IrNiSi2 in Pmc21; PET-OMat-S (machine-learned potential); shear modulus (VRH average) 81.90 GPa; VRH-averaged elastic modulus E 214.2 GPa
BaAlSiH in P3m1, (11-20) surface, 6.5 Å film; GGA-PBEsol; workfunction 3.76 eV
InGaAs2 in P3m1, No. 156; HSE; calculated largest E_g near the Fermi energy 0.483 eV; calculated energy separation between the highest filled and lowest empty states 0.483 eV; vs observed: Ga0.5In0.5As (alloy, F-43m): band gap 0.75 eV
InGaS2 in R3m, No. 160; PBE+D3(BJ); lowest optical phonon frequency at Γ (imaginary shown as negative) 57.34 1/cm
In2PAs in R3m, No. 160; HSE; calculated largest E_g near the Fermi energy 0.702 eV; calculated energy separation between the highest filled and lowest empty states 0.702 eV
CuSe2 in Pnnm, (100) surface, 12.7 Å film; GGA-PBE; workfunction 5.03 eV
Ba2LaTaO6 in Pm, No. 6, neutral tantalum self-interstitial (Ta_i), 30-atom cell; GGA-PBE; net spin magnetisation per cell 0.999 Bohr magnetons; largest single-site spin moment (m_max) 0.396 Bohr magnetons
orthorhombic NiSi(001) in Pnma, No. 62, 5.6 Å film; GGA-PBE; mean nearest-neighbor separation 2.259 angstrom; distance between the top and bottom atomic planes of the slab 4.239 angstrom; closest atom–atom distance 2.243 angstrom
InAuNiSn(11-20) in P3m1, No. 156, 4.1 Å film; r²SCAN (remark: doubtful: it includes the strain energy of another functional's geometry); surface energy 0.96 J/m2
Sn2Si4C5Ge in Pm, No. 6; r²SCAN; lattice parameter a 4.597 angstrom; unit-cell parameter b 3.182 angstrom; lattice constant c 10.87 angstrom
BiSbTe3 in R3m, sheet, 2 layers; LDA; CBM depth below vacuum 4.65 eV
WGeSi in I4mm, No. 107; GGA-PBE; density of electronic states g(E) within roughly 0.4 eV on either side of the Fermi level 0.211 states/eV per atom
InZrCN in P4/mmm, No. 123; LDA (remark: doubtful: it includes the strain energy of another functional's geometry); enthalpy of formation -0.27 eV per atom
CaZnO2 in P3m1, No. 156, chlorine-for-oxygen substitution (Cl_O) (site 6 of 6), 4.17% Cl; LDA (remark: doubtful); net spin magnetisation per cell 0.000 Bohr magnetons; largest single-site spin moment (m_max) 0.000 Bohr magnetons
Zr3TiN4 in Pm-3m, No. 221, neutral vacancy on the nitrogen sublattice (V_N) (next to 2 Ti and 4 Zr), 32-atom cell; GGA-PBEsol; density of electronic states g(E) within roughly 0.4 eV on either side of the Fermi level 0.384 states/eV per atom
Hf4CN in Cmmm, (100) surface, 3.8 Å film; GGA-PBE; surface energy 2.34 J/m2